Q: What does vdW-DF3-opt2 give for ZrTi2Nb6 in Fmmm?
A: The calculated band gap is 0.00 eV.

Task: estimate the TASK result for Ba2ZrPtO6 in Fm-3m (remark: doubtful).
Answer: mean electron mass 0.40 electron masses

Q: What does HSEsol give for RbCrF6 in R-3 (-1.2% biaxial strain in the (0001) plane)?
A: The lowest optical phonon at the zone centre (negative if imaginary) is -173.7 cm⁻¹.

Q: What does SevenNet-0 (machine-learned potential) give for InTi3Ag2 in P4/mmm?
A: The volume is 18.3 Å³ per atom.

Q: What does DFT (PBEsol) give for GaAl2N2As in I-4m2?
A: The elastic constant C33 is 174.9 GPa, the elastic constant C44 is 79.26 GPa, the Drude plasma energy (mean over directions) is 2.789 eV, the Drude plasma energy (in the basal plane) is 3.372 eV, the Drude plasma energy (along c) is 0.773 eV and the resistivity times mean free path, ρλ (mean over directions) is 36.38 10⁻¹⁶ Ω m².

Task: estimate the DFT-LDA result for Hg4ZnS4Se in R3m.
Answer: energy of formation -0.48 eV per atom

Q: What does hybrid DFT (HSE06) give for 1T-MnSe2 (+2.25% equibiaxial strain in (0001))?
A: The calculated band gap is 0.00 eV.

Task: estimate the MACE-MPA-0 (machine-learned potential) result for Sr2ScRuO6 in Fm-3m (remark: not the ground state; without LO-TO splitting).
Answer: top optical phonon 779 cm⁻¹

Q: What does Stillinger-Weber (force field) give for ordered Cd0.4Hg0.6S in R3m?
A: The lowest optical phonon at the zone centre (negative if imaginary) is 36.55 cm⁻¹.

Task: estimate the HISS result for MoP2 in C2/m.
Answer: volume 14.1 Å³ per atom

Q: What does hybrid DFT (HSE06) give for CdNbIr2 in P4/mmm?
A: The bulk modulus is 183 GPa.

Q: What does DFT (r2SCAN) give for BiInO3 in Pna21 (+1.2% biaxial strain in the (001) plane)?
A: The lowest optical phonon at the zone centre (negative if imaginary) is 57.80 cm⁻¹, the mean electronic relative permittivity is 5.481 and the long-wavelength refractive index (mean over directions) is 2.341.

Task: estimate the DFT (r2SCAN) result for MoSi2-type Au2Al in I4/mmm (-0.5% equibiaxial strain in (001)) (remark: without LO-TO splitting).
Answer: top optical phonon 197 cm⁻¹

Task: estimate the PBEsol+U result for NaCa3Zn2 in P4mm.
Answer: density of states within about 0.2 eV of the Fermi level 0.727 states/eV per atom

Q: What does DFT (r2SCAN) give for InAl4P3As2 in Imm2 (biaxially strained by -3.6% in the (001) plane, cell otherwise fixed)?
A: The lowest optical phonon at the zone centre (negative if imaginary) is 62.38 cm⁻¹.

Q: What does rev-vdW-DF2 give for GeS2 in I-42d (+2.4% equibiaxial strain in (110)) (remark: doubtful: it relaxed to a cell whose proportions differ from the given one's by over 8%)?
A: The lowest optical phonon at the zone centre (negative if imaginary) is 88.24 cm⁻¹.